How well do first-principles methods describe face-centered cubic Pd?

Grüneisen parameter at 300 K. Calculations give 2.246 with LDA, 2.958 with PET-OMAD-S (machine-learned potential), 2.21 with PBEsol, 2.258 with PBE and 2.322 with r2SCAN. Measurements give 2.23 (fcc, 298 K, from expansion, compressibility and heat capacity).

Lattice thermal conductivity at 300 K. Calculations give 14 W/(m K) with r2SCAN. In the lab it is 72 W/(m K) (thermal conductivity, fcc).

Thermal expansion at 300 K. Calculations give 12 10⁻⁶/K with r2SCAN, 12.19 10⁻⁶/K with PBE, 9.594 10⁻⁶/K with LDA, 10.3 10⁻⁶/K with PBEsol and 13.03 10⁻⁶/K with PET-OMAD-S (machine-learned potential). Measurements give 11.76 10⁻⁶/K (273 to 373 K) and 11.8 10⁻⁶/K (296 K, annealed).

Lattice constant a. Calculations give 3.914 Å with PBE0, 3.982 Å with RPBE, 3.981 Å with rVV10, 4.025 Å with LAK, 3.909 Å with optB86b-vdW, 3.875 Å with PBEsol, 3.911 Å with HSE06, 3.865 Å with revPBE+D3, 3.868 Å with HSEsol, 3.911 Å with r2SCAN, 3.84 Å with LDA, 3.987 Å with BEEF-vdW, 3.942 Å with PBE and 3.914 Å with rev-vdW-DF2. Measurements give 3.883 Å (fcc, 293 K), 3.89 Å (fcc, 298 K) and 3.88 Å.

Melting point. Calculations give 1528 K with r2SCAN and 1784 K with PBEsol. Experiment gives 1555 °C, or 1828 K (fcc).

C11. Calculations give 204 GPa with SevenNet-l3i5 (machine-learned potential), 247.8 GPa with AM05, 218 GPa with vdW-DF3-opt2, 147.6 GPa with vdW-DF, 232.8 GPa with EAM (force field), 178.4 GPa with PET-OMat-S (machine-learned potential), 243 GPa with r2SCAN+D4, 245.7 GPa with PBEsol, 215.1 GPa with r2SCAN, 200.9 GPa with PBE, 153 GPa with BLYP, 271.9 GPa with LDA, 145.1 GPa with LAK and 218 GPa with rSCAN. Experiment gives 234.1 GPa (fcc, 0 K).

Curie-Weiss temperature. Calculations give 522 K with r2SCAN. Measurements give -228 K (fcc, from high-temperature Curie-Weiss fit).

Bulk modulus. Calculations give 185.7 GPa with r2SCAN, 133 GPa with BLYP, 150 GPa with PET-OMat, Reuss's bound at 300 K, on a structure that the potential relaxed and DFT didn't, 146 GPa with RPBE, 180 GPa with rev-vdW-DF2, 205.2 GPa with PBEsol, 145 GPa with BEEF-vdW, 203.8 GPa with WC, 168.9 GPa with PBE, 228 GPa with LDA, 196 GPa with r2SCAN+rVV10, 191.8 GPa with TPSS, 188.5 GPa with rSCAN and 205.9 GPa with PET-OMAD-S (machine-learned potential). Measurements give 180.8 GPa (300 K), 180 GPa (fcc), 184 GPa (fcc) and 193.1 GPa (fcc, 298 K, derived from single-crystal elastic constants).

C12. Calculations give 166 GPa with vdW-DF3-opt2, 163 GPa with rev-vdW-DF2, 185.2 GPa with PBEsol, 139.5 GPa with revPBE, 206.5 GPa with LDA, 120.6 GPa with vdW-DF, 180.2 GPa with vdW-DF-cx, 175.7 GPa with EAM (force field), 122.9 GPa with LAK, 125.5 GPa with MACE-MPA-0 (machine-learned potential), 184.1 GPa with WC, 176.8 GPa with MEAM (force field), 171 GPa with r2SCAN and 153 GPa with PBE. In the lab it is 177.1 GPa (single crystal, 293 K, ultrasonic) and 176 GPa (cubic, single crystal).

Poisson's ratio. Calculations give 0.397 with vdW-DF2, 0.382 with OFR2, 0.472 with GFN1-xTB (tight binding), 0.395 with PET-MAD-S 1.6 (machine-learned potential), 0.352 with MACE-MPA-0 (machine-learned potential), 0.378 with revTPSS, 0.381 with PBEsol, 0.379 with PBE+D3, 0.411 with CHGNet 0.3.0 (machine-learned potential), 0.37 with revPBE, 0.382 with PBE, 0.394 with BLYP, 0.386 with LDA and 0.425 with PET-OMAD-S (machine-learned potential). Measurements give 0.39 (fcc, 298 K, annealed) and 0.393 (polycrystal, 291 K, pure, cast).